Calculated properties

* gaseous ZnEt2(AsH3), name: (arsine)diethylzinc: ωB97M-V//ωB97X-D3(BJ) (remark: the ion is at best metastable) H 1s contribution to the orbital occupied by the extra electron at the optimized anion geometry 38 %, As 4p contribution to the orbital occupied by the extra electron at the optimized anion geometry 29 %, C 2p contribution to the orbital occupied by the extra electron at the optimized anion geometry 7 %, Zn 4s contribution to the orbital occupied by the extra electron at the optimized anion geometry 4 %, fraction of the excess-electron orbital not spanned by the occupied free-atom shells at the anion equilibrium geometry 17 %, rms radius of the added electron's orbital at the anion equilibrium geometry 2.6 Å